Computed values

formula	space group	case	functional	remark	result
(11-20)-oriented Cd3Zn2S3Se2 surface	R3m	8.1 Å thick	Stillinger-Weber (force field)	-	surface energy γ 0.92 J/m2
Cd3S2Se	P-3m1	substitutional nitrogen on the sulfur site (N_S), 1/8 substitution	r²SCAN	-	a-axis lattice constant 3.858 Å; c lattice constant 9.598 Å; mean distance between the dopant and its 6 nearest neighbours 2.415 Å; change in average atomic volume -2.540 %
GaAlNP	P3m1	neutral gallium monovacancy (V_Ga) (next to 1 N and 3 P), biaxially strained by -1% in the (0001) plane (ordered-cell indices), supercell of 32 atoms	RPBE	doubtful: the moment doesn't fit the electron count, so bands are partly filled on this k-mesh	total magnetic moment per cell 0.551 μ_B; largest atomic spin magnetic moment 0.059 μ_B
MoTe2	-	ultrathin sheet	r²SCAN	-	average DOS within approximately ±0.4 eV of the Fermi level 0.228 states/eV per atom
In2GaAlP4	Pmm2	-	GFN1-xTB (tight binding)	-	average volume per atom 23.8 A^3/atom
rock-salt CrN	Fm-3m	neutral N vacancy, 32-atom cell, Cr-rich	MACE-MPA-0 (machine-learned potential)	not the ground state	ΔEf -0.91 eV
orthorhombic LaTaO4	-	substitutional phosphorus on the oxygen site (P_O) (site 1 of 4), 6.25% P-doped	r2SCAN+rVV10	-	total magnetic moment per cell 1 μ_B; largest atomic spin magnetic moment 0.324 μ_B
CsCl-type RuSi	Pm-3m	-	SevenNet-0 (machine-learned potential)	-	average volume per atom 12.7 A^3/atom
NbWS3Se	P3m1	neutral W interstitial, under +2% of biaxial strain in the (0001) plane, 24-atom cell	GFN1-xTB (tight binding)	doubtful: the cells may differ in a second way, such as a distortion that only some of them made, so their differences needn't come from the stated change	average DOS within approximately ±0.4 eV of the Fermi level 0.478 states/eV per atom
(110)-oriented rock salt PbTe surface	-	4.6 Å thick	r2SCAN+rVV10	doubtful: it includes the strain energy of another functional's geometry	surface energy γ 0.34 J/m2
Au2As3	C2/m	-	PET-OMat-S (machine-learned potential)	-	G_Hill 17.80 GPa; E_Hill 48.74 GPa; highest Γ-point phonon frequency of the simulation cell 248.3 cm⁻¹; Poisson's ratio νH in the Hill approximation 0.369; longitudinal sound velocity vl (polycrystalline) 3.108 km/s; transverse sound velocity vt of the polycrystalline aggregate 1.415 km/s
(010)-oriented PtPd3Ni2Si3 surface	Amm2	10.6 Å thick	PBEsol	-	surface energy γ 2.14 J/m2
4H-SnS2	P63mc	sheet, 2 layers	PBE+D3(BJ)	-	average distance from each atom to its closest neighbor 2.580 Å; out-of-plane distance between the outermost atoms 8.820 Å; mean spacing of neighbouring layers 5.856 Å
ZrTe2	P-3m1	ultrathin sheet, 1 ML	WC	doubtful: it includes the strain energy of another functional's geometry	formation enthalpy -0.84 eV per atom
Ag2Nb2N3F3	C2	-	PBEsol	doubtful	mh* (harmonic average over directions) 0.791 m_e
ZnSe	-	(110) slab, ca. 12 Å thick, outermost selenium exchanged for sulfur	PBEsol	-	average distance from each atom to its closest neighbor 2.355 Å; out-of-plane distance between the outermost atoms 9.954 Å; first-neighbor distance from a substitutional site to the film's host atoms 2.285 Å